Simulation summary

## TiMo5Al2 [R-3m], neutral Mo vacancy (next to 4 Al, 9 Mo and 1 Ti), 32-atom cell
HSE results
average DOS within approximately ±0.4 eV of the Fermi level: 0.585 states/eV per atom

## trigonal Y3PdAuAgIn3 [P3], neutral yttrium-on-indium antisite defect, 27-atom host supercell
HSE12 results
average DOS within approximately ±0.4 eV of the Fermi level: 0.366 states/eV per atom

## orthorhombic Cu4In3Sn [Pmm2], neutral tin monovacancy, 32-atom host supercell
LDA results
average DOS within approximately ±0.4 eV of the Fermi level: 0.325 states/eV per atom

## orthorhombic Hf2WIrO8 [Cmm2], neutral hafnium monovacancy (site 2 of 2), 24-atom host supercell
HSE results
remark: doubtful: the run may have ended in a false, metastable or unconverged electronic or spin state
average DOS within approximately ±0.4 eV of the Fermi level: 0.189 states/eV per atom

## tetragonal HfPd2Ag [P4/mmm]
HISS results
average DOS within approximately ±0.4 eV of the Fermi level: 0.257 states/eV per atom

## orthorhombic Zr3TaSi2 [Fmm2], substitutional tungsten impurity at the tantalum site, 1/6 substitution
GGA-PBEsol results
average DOS within approximately ±0.4 eV of the Fermi level: 0.478 states/eV per atom

## monoclinic Ru3Rh2CoAl6 [C2/m]
LDA results
remark: doubtful: the average over energy may be far from the value at the Fermi level itself, and can even change the other way
average DOS within approximately ±0.4 eV of the Fermi level: 0.503 states/eV per atom

## rhombohedral Mg2Au4CuSn [R-3m], neutral gold monovacancy (14-fold site), 32-atom host supercell
r²SCAN+SOC results
average DOS within approximately ±0.4 eV of the Fermi level: 0.283 states/eV per atom

## tetragonal In2GaTe2Se [I4mm], neutral selenium-on-gallium antisite defect, 30-atom host supercell
GGA-PBEsol results
average DOS within approximately ±0.4 eV of the Fermi level: 0.410 states/eV per atom

## Ba2Zn3In2 [C2/m], Al substituting for Zn (4-fold site), 1 in 12
r²SCAN+SOC results
average DOS within approximately ±0.4 eV of the Fermi level: 0.655 states/eV per atom

## Pd5AuIn2 [I4/mmm], neutral Au vacancy, 32-atom cell
MGGAC results
average DOS within approximately ±0.4 eV of the Fermi level: 0.454 states/eV per atom

## monoclinic Mg6ZnAl [C2/m], neutral native zinc interstitial, 32-atom host supercell
r²SCAN results
average DOS within approximately ±0.4 eV of the Fermi level: 0.355 states/eV per atom